Calculated properties

We ran r2SCAN+rVV10 on single Cd atom on free-standing ML 1H-MoSe₂ with one empty Se column (adsorption minimum, periodically repeated 79-atom sheet) and found that its HOMO energy relative to the vacuum level on the atom's side is -5.01 eV and its LUMO energy relative to the vacuum level on the atom's side is -4.35 eV.

We ran HSE06 on Ta on the Si site in hafnon (HfSiO₄) (remark: this method missed its lab check on levels) and found that its zero-phonon line energy E_ZPL for capture of a hole by the defect with charge 0 is 5.26 eV, its Franck-Condon shift dFC for capture of a hole by a center of charge 0 is 1.25 eV, its mean energy of the phonons coupled to hole capture by a centre of charge 0 is 70 meV, its Huang–Rhys factor (lower bound) for hole capture in the 0 charge state is 17.8, its ΔEb (classical, nonradiative hole capture, q = 0) is 3.22 eV and its luminescence band maximum for radiative capture of a hole by the defect with charge 0 is 4.01 eV.